{"formula": "PtBaTeO6", "sg": "P312", "xc": "PET-OMat-S (machine-learned potential)", "arithmetic mean of the Voigt and Reuss shear moduli [GPa]": 38.70, "Hill Young's modulus EH [GPa]": 101.8, "elastic tensor component C11 [GPa]": 176.4, "elastic tensor component C12 [GPa]": 88.82, "elastic tensor component C13 [GPa]": 52.66, "elastic tensor component C33 [GPa]": 115.8}
{"formula": "ordered HgSe0.2Te0.8", "sg": "I-4", "xc": "PBEsol", "arithmetic mean of the Voigt and Reuss shear moduli [GPa]": 14.20, "Hill Young's modulus EH [GPa]": 38.42, "elastic tensor component C11 [GPa]": 58.90, "elastic tensor component C12 [GPa]": 33.52, "elastic tensor component C13 [GPa]": 38.41, "elastic tensor component C33 [GPa]": 54.30}
{"formula": "BeHgZnTe3", "sg": "Imm2", "xc": "MACE-MPA-0 (machine-learned potential)", "arithmetic mean of the Voigt and Reuss shear moduli [GPa]": 20.33, "Hill Young's modulus EH [GPa]": 53.39, "Poisson's ratio (Voigt–Reuss–Hill average)": 0.313, "polycrystalline P-wave velocity [km/s]": 3.476, "polycrystalline transverse sound velocity [km/s]": 1.813, "Debye temperature from elastic constants [K]": 195.6}
{"formula": "Rb2CN2", "sg": "C2/m", "xc": "PET-OMat-S (machine-learned potential)", "arithmetic mean of the Voigt and Reuss shear moduli [GPa]": 11.68, "Hill Young's modulus EH [GPa]": 30.19, "Poisson's ratio (Voigt–Reuss–Hill average)": 0.292, "polycrystalline P-wave velocity [km/s]": 3.499, "polycrystalline transverse sound velocity [km/s]": 1.897, "Debye temperature from elastic constants [K]": 226.4}
{"formula": "Cs2OsO2F4", "sg": "C2/m", "xc": "PBEsol", "arithmetic mean of the Voigt and Reuss shear moduli [GPa]": 10.27, "Hill Young's modulus EH [GPa]": 26.67, "Poisson's ratio (Voigt–Reuss–Hill average)": 0.298, "polycrystalline P-wave velocity [km/s]": 2.526, "polycrystalline transverse sound velocity [km/s]": 1.354}
{"formula": "ordered Cu2SnSTe1.5Se0.5", "sg": "P1", "xc": "MACE-MPA-0 (machine-learned potential)", "arithmetic mean of the Voigt and Reuss shear moduli [GPa]": 14.34, "Hill Young's modulus EH [GPa]": 38.82, "maximum phonon frequency at Γ (simulation cell) [cm^-1]": 264.6, "Cu2SnSSe2–Cu2SnSTe2 mixing energy (Cmc21 endmembers as reference) [meV/atom]": 3.476, "Poisson's ratio (Voigt–Reuss–Hill average)": 0.353, "polycrystalline P-wave velocity [km/s]": 3.378}
{"formula": "Ga2CaTe4", "sg": "Cccm", "xc": "PBEsol", "arithmetic mean of the Voigt and Reuss shear moduli [GPa]": 17.43, "Hill Young's modulus EH [GPa]": 43.75, "maximum phonon frequency at Γ (simulation cell) [cm^-1]": 234.5, "Poisson's ratio (Voigt–Reuss–Hill average)": 0.255, "polycrystalline P-wave velocity [km/s]": 3.127, "polycrystalline transverse sound velocity [km/s]": 1.792}
{"formula": "ZnLaPO", "sg": "R-3m", "xc": "PET-OMat-S (machine-learned potential)", "arithmetic mean of the Voigt and Reuss shear moduli [GPa]": 49.46, "Hill Young's modulus EH [GPa]": 125.6, "elastic tensor component C11 [GPa]": 164.8, "elastic tensor component C12 [GPa]": 64.99, "elastic tensor component C13 [GPa]": 51.83, "elastic tensor component C33 [GPa]": 153.2}
{"formula": "ordered Mg0.5Hg0.5Se0.75Te0.25", "sg": "R3m", "xc": "PBEsol", "arithmetic mean of the Voigt and Reuss shear moduli [GPa]": 13.42, "Hill Young's modulus EH [GPa]": 36.64, "elastic tensor component C11 [GPa]": 68.88, "elastic tensor component C12 [GPa]": 37.32, "elastic tensor component C13 [GPa]": 31.66, "elastic tensor component C33 [GPa]": 70.23}
{"formula": "ordered Cd0.125Hg0.375Zn0.5Se", "sg": "P3m1", "xc": "Stillinger-Weber (force field)", "arithmetic mean of the Voigt and Reuss shear moduli [GPa]": 24.49, "Hill Young's modulus EH [GPa]": 64.60, "elastic tensor component C11 [GPa]": 103.0, "elastic tensor component C12 [GPa]": 46.18, "elastic tensor component C13 [GPa]": 37.67, "elastic tensor component C33 [GPa]": 88.96}
{"formula": "B4AlPSb4", "sg": "R3m", "xc": "PET-MAD-S 1.6 (machine-learned potential)", "arithmetic mean of the Voigt and Reuss shear moduli [GPa]": 54.50, "Hill Young's modulus EH [GPa]": 136.3, "elastic tensor component C11 [GPa]": 159.2, "elastic tensor component C12 [GPa]": 40.19, "elastic tensor component C13 [GPa]": 54.68, "elastic tensor component C33 [GPa]": 213.9}
{"formula": "In6AlAsSb6", "sg": "Imm2", "xc": "PET-MAD-S 1.6 (machine-learned potential)", "arithmetic mean of the Voigt and Reuss shear moduli [GPa]": 22.13, "Hill Young's modulus EH [GPa]": 57.15, "maximum phonon frequency at Γ (simulation cell) [cm^-1]": 306.6, "Poisson's ratio (Voigt–Reuss–Hill average)": 0.291, "Vickers hardness HV from an empirical formula [GPa]": 3.341, "polycrystalline P-wave velocity [km/s]": 3.709}
{"formula": "YAlSi2O7", "sg": "C2", "xc": "MACE-MPA-0 (machine-learned potential)", "arithmetic mean of the Voigt and Reuss shear moduli [GPa]": 72.48, "Hill Young's modulus EH [GPa]": 188.1, "Poisson's ratio (Voigt–Reuss–Hill average)": 0.298, "polycrystalline P-wave velocity [km/s]": 8.137, "polycrystalline transverse sound velocity [km/s]": 4.368, "Debye temperature from elastic constants [K]": 647.3}
{"formula": "ordered Mg0.2Hg0.8S0.2Te0.8", "sg": "Imm2", "xc": "MACE-MPA-0 (machine-learned potential)", "arithmetic mean of the Voigt and Reuss shear moduli [GPa]": 14.52, "Hill Young's modulus EH [GPa]": 38.51, "Poisson's ratio (Voigt–Reuss–Hill average)": 0.326, "polycrystalline P-wave velocity [km/s]": 2.914, "polycrystalline transverse sound velocity [km/s]": 1.481, "Debye temperature from elastic constants [K]": 152.0}
{"formula": "ordered SrMgSi0.75Ge0.25", "sg": "Pm", "xc": "PBEsol", "arithmetic mean of the Voigt and Reuss shear moduli [GPa]": 34.98, "Hill Young's modulus EH [GPa]": 83.72, "maximum phonon frequency at Γ (simulation cell) [cm^-1]": 271.5, "SrMgSi–SrMgGe mixing energy (Pnma endmembers as reference) [meV/atom]": 0.077, "Poisson's ratio (Voigt–Reuss–Hill average)": 0.197, "polycrystalline P-wave velocity [km/s]": 5.236}
{"formula": "GaAgSiSe4", "sg": "I-4", "xc": "PET-MAD-S 1.6 (machine-learned potential)", "arithmetic mean of the Voigt and Reuss shear moduli [GPa]": 19.81, "Hill Young's modulus EH [GPa]": 50.36, "elastic tensor component C11 [GPa]": 52.96, "elastic tensor component C12 [GPa]": 21.17, "elastic tensor component C13 [GPa]": 32.04, "elastic tensor component C33 [GPa]": 57.44}